Simulation summary

Task: estimate the a fit to the RPA's screening (on r2SCAN's bands) result for BaZrO3 (Imma).
Answer: inverse range of the screening 1.42 Å⁻¹

Task: estimate the a fit to the RPA's screening (on r2SCAN's bands) result for Li2H4TeO6 (C2/m).
Answer: inverse range of the screening 1.42 Å⁻¹

Q: What does a fit to the RPA's screening (on r2SCAN's bands) give for AgKCsTeBr (Cmc2_1)?
A: The inverse range of the screening is 1.11 Å⁻¹.

Q: What does a fit to the RPA's screening (on r2SCAN's bands) give for Al5O3N3 (Pmm2)?
A: The inverse range of the screening is 1.36 Å⁻¹.

Q: What does a fit to the RPA's screening (on r2SCAN's bands) give for Dy2NCl3 (Pbcn)?
A: The inverse range of the screening is 1.30 Å⁻¹.

Task: estimate the a fit to the RPA's screening (on r2SCAN's bands) result for Zn4GeTe5 (Imm2).
Answer: inverse range of the screening 1.15 Å⁻¹

Task: estimate the a fit to the RPA's screening (on r2SCAN's bands) result for AlCdMgSi2N5 (P2_1).
Answer: inverse range of the screening 1.41 Å⁻¹

Task: estimate the a fit to the RPA's screening (on r2SCAN's bands) result for InSb3O6(PO4)2 (C2/m).
Answer: inverse range of the screening 1.23 Å⁻¹

Task: estimate the a fit to the RPA's screening (on r2SCAN's bands) result for Ir2RuTi2GeSi (I2_12_12_1).
Answer: inverse range of the screening 1.48 Å⁻¹

Task: estimate the a fit to the RPA's screening (on r2SCAN's bands) result for Ga2BeSi2O8 (I4_1/acd).
Answer: inverse range of the screening 1.50 Å⁻¹

Q: What does a fit to the RPA's screening (on r2SCAN's bands) give for KTmZrSe4 (P2/c)?
A: The inverse range of the screening is 1.16 Å⁻¹.

Task: estimate the a fit to the RPA's screening (on r2SCAN's bands) result for Ba3SbBO3 (P6_3/mmc).
Answer: inverse range of the screening 1.21 Å⁻¹

Task: estimate the a fit to the RPA's screening (on r2SCAN's bands) result for Al2GaN3 (Cmc2_1).
Answer: inverse range of the screening 1.40 Å⁻¹

Q: What does a fit to the RPA's screening (on r2SCAN's bands) give for WTeSe (P6_3mc)?
A: The inverse range of the screening is 1.33 Å⁻¹.

Q: What does a fit to the RPA's screening (on r2SCAN's bands) give for Hf2Ba3O7 (I4/mmm)?
A: The inverse range of the screening is 1.40 Å⁻¹.

Q: What does a fit to the RPA's screening (on r2SCAN's bands) give for Li3VO4 (I-42m)?
A: The inverse range of the screening is 1.36 Å⁻¹.

Task: estimate the a fit to the RPA's screening (on r2SCAN's bands) result for open-framework Si (Si24) (Cmcm).
Answer: inverse range of the screening 1.18 Å⁻¹

Q: What does a fit to the RPA's screening (on r2SCAN's bands) give for BiCa4O6 (R3)?
A: The inverse range of the screening is 1.36 Å⁻¹.

Task: estimate the a fit to the RPA's screening (on r2SCAN's bands) result for HgZrO3 (Pnma).
Answer: inverse range of the screening 1.42 Å⁻¹

Q: What does a fit to the RPA's screening (on r2SCAN's bands) give for SnAl23B8N32 (P1)?
A: The inverse range of the screening is 1.38 Å⁻¹.

Q: What does a fit to the RPA's screening (on r2SCAN's bands) give for AgBa2Li2AsTe2 (P-3m1)?
A: The inverse range of the screening is 1.15 Å⁻¹.

Q: What does a fit to the RPA's screening (on r2SCAN's bands) give for As2Te3 (P21/c)?
A: The inverse range of the screening is 1.17 Å⁻¹.

Task: estimate the a fit to the RPA's screening (on r2SCAN's bands) result for AlScHgSiO6 (C2).
Answer: inverse range of the screening 1.40 Å⁻¹

Q: What does a fit to the RPA's screening (on r2SCAN's bands) give for tungstic oxide (WO3) (Pnma)?
A: The inverse range of the screening is 1.36 Å⁻¹.

Task: estimate the a fit to the RPA's screening (on r2SCAN's bands) result for CdHgSi2As4 (P222_1).
Answer: inverse range of the screening 1.20 Å⁻¹

Q: What does a fit to the RPA's screening (on r2SCAN's bands) give for Ag4SrBaSi2S8 (P222)?
A: The inverse range of the screening is 1.29 Å⁻¹.

Task: estimate the a fit to the RPA's screening (on r2SCAN's bands) result for Li9MoN5 (I-4).
Answer: inverse range of the screening 1.29 Å⁻¹

Task: estimate the a fit to the RPA's screening (on r2SCAN's bands) result for Al2BN3 (Cmc2_1).
Answer: inverse range of the screening 1.46 Å⁻¹

Task: estimate the a fit to the RPA's screening (on r2SCAN's bands) result for Cu3PSe3S (Pmn21).
Answer: inverse range of the screening 1.26 Å⁻¹

Q: What does a fit to the RPA's screening (on r2SCAN's bands) give for BiY3O6 (R-3)?
A: The inverse range of the screening is 1.37 Å⁻¹.

Task: estimate the a fit to the RPA's screening (on r2SCAN's bands) result for niobia (Nb2O5) (Pbam).
Answer: inverse range of the screening 1.36 Å⁻¹

Task: estimate the a fit to the RPA's screening (on r2SCAN's bands) result for alpha-strontium pyrovanadate.
Answer: inverse range of the screening 1.36 Å⁻¹